First-principles data

Within PBEsol, Ti2TaMo3 [P4mm] is found to have a density of states N(E) averaged over approximately E_F ± 0.2 eV of 1.127 states/eV per atom, a ħω_p (directional average) of 5.661 eV, an ω_p (basal plane) of 6.421 eV, an intraband plasma energy for polarisation parallel to the c axis of 3.697 eV, a (ρλ)_avg over directions of 6.883 10⁻¹⁶ Ω m² and a basal-plane resistivity scaling figure of merit (ρ_0λ) of 5.394 10⁻¹⁶ Ω m². Within HSE06, CaFeO4 [I-4] (on the lattice of CaRuO4) is found to have a computed minimum direct band gap of 3.048 eV and a largest atomic spin magnetic moment of 1.487 Bohr magnetons. Within rev-vdW-DF2, diamond (C) (+2.4% uniaxial strain along [111], other dimensions held) is found to have a strain energy of 11.39 meV/atom and a uniaxial tensile stress (negative in compression) of 25.85 GPa. Within r²SCAN, Sc2SbBi [P63/mmc] (at 4 GPa) is found to have a unit cell dimension a of 4.128 Å, a c-axis length of 13.61 Å, a theoretical density of 6.953 g/cm³, a mean nearest-neighbor separation of 2.908 Å, a minimum first-shell distance around Bi of 2.971 Å and a first-shell Bi bond distance (max.) of 2.971 Å. Mo3S3Se2Te [P3m1] was studied in rVV10, where its ΔH_f equals -0.68 eV atom⁻¹. Within r²SCAN, MgPb2SSe2 [P-3m1] is found to have a ΔH_f of -0.91 eV atom⁻¹. Within HSE06, Ta3P5 [Cmcm] is found to have a computed band gap of 0.00 eV. Within OFR2, MnSi4 [Im-3m] is found to have a ΔH_f of 0.12 eV atom⁻¹. Within HSE06, WAu5 [Cmmm] (remark: without LO-TO splitting) is found to have a highest optical phonon frequency at Γ of 148 1/cm. Within HSE06, KCdSbCl6 [P312] is found to have a computed band gap of 4.31 eV. Within Stillinger-Weber (force field), ordered ZnS0.75Te0.25 [R3m] (-1.5% uniaxial strain along [0001]) (remark: without LO-TO splitting) is found to have a highest optical phonon frequency at Γ of 453 1/cm. AuPdSb [F-43m] was studied in PET-OMat-S (machine-learned potential), where its ΔH_f equals -0.07 eV atom⁻¹. Within PBEsol+D3(BJ), AlBNP [Pmc21] is found to have a computed band gap of 0.76 eV. Within r²SCAN, MgAu3In2 [P-3m1] (on the lattice of MgRh3In2) is found to have a mean nearest-neighbor separation of 2.701 Å and a ⟨d_NN⟩ (Au site, 8-fold coordination) of 2.742 Å. Within PBEsol, Hf2N [Pnnm] is found to have a cell volume per atom of 15.0 Å^3/atom. Ba2Ca2IBr7 [Cm] (on the lattice of Sr2Ca2IBr7) was studied in PET-OMat-S+D3(BJ) (machine-learned potential) (remark: without LO-TO splitting), where its highest optical phonon frequency at Γ equals 215 1/cm. Within PET-OMat-S (machine-learned potential), ordered InP0.5As0.5 [P3m1] is found to have a cell volume per atom of 28.0 Å^3/atom. Within PBEsol, CaAl2O4 [P21/m] (+1.6% biaxial strain in the (001) plane) is found to have a strain energy of 6.227 meV/atom and a direction-averaged in-plane stress σ_ip (positive for tension) of 5.895 GPa. Within LDA, AuSn2Bi3 [Cc] (remark: doubtful: it includes the strain energy of another functional's geometry) is found to have a ΔH_f of 0.16 eV atom⁻¹. Within PBEsol, CsCuC2 [P4/mmm] is found to have a ΔH_f of 0.36 eV atom⁻¹. Within HSE06, Ba3LaY3O9 [R3] is found to have a computed band gap of 4.99 eV. Within mTASK, SrV2O6 [C2/m] is found to have a computed minimum direct band gap of 3.422 eV. Zr2S2SeTe [P3m1] was studied in HSE06+D3(BJ), where its computed band gap equals 0.00 eV. LiNCO [R-3] was studied in r²SCAN, where its theoretical density equals 1.547 g/cm³, its mean nearest-neighbor separation equals 1.417 Å, its unit cell dimension a equals 14.36 Å, its c-axis length equals 5.296 Å and its ⟨d_NN⟩ (Li site, 2-fold coordination) equals 2.117 Å. Within r²SCAN, ordered In0.5Al0.5S [Pnma] is found to have a m_h* (harmonic average over directions) of 0.512 m₀. Within TASK, NaBTiO4 [I-4] (remark: doubtful) is found to have an electron effective mass of 4.71 m₀. HfScIn [P4/nmm] was studied in PET-OMat-S (machine-learned potential), where its bulk modulus B equals 74 GPa. Within PBEsol+D4, AgBiF4 [P4/mmm] (remark: without LO-TO splitting) is found to have a highest optical phonon frequency at Γ of 366 1/cm. Within r2SCAN+rVV10, SnSe2 [I-42d] is found to have a ΔH_f of -0.38 eV atom⁻¹. When SnSe2 (P-3m1) is measured, the formation enthalpy is -124.7 kJ/mol (298 K). Within HSE06, Mg2Cd [C2/c] (on the lattice of Mg2Rh) is found to have a density of states N(E) averaged over approximately E_F ± 0.2 eV of 0.232 states/eV per atom. Within rVV10, Ge3Sn2S5Se5 [P3m1] is found to have a ΔH_f of -0.23 eV atom⁻¹. In2Al3AsBi4 [R3m] was studied in r2SCAN+SOC, where its cell volume per atom equals 32.7 Å^3/atom.